We ran PET-OMat-S (machine-learned potential) on Zn2In2Se3S (P4/mmm) (remark: doubtful: the cell and its end members may not have kept one structure) and found that its formation energy referenced to the Pm-3m phases of In4Se3S and Zn4Se3S is 7.604 meV atom⁻¹.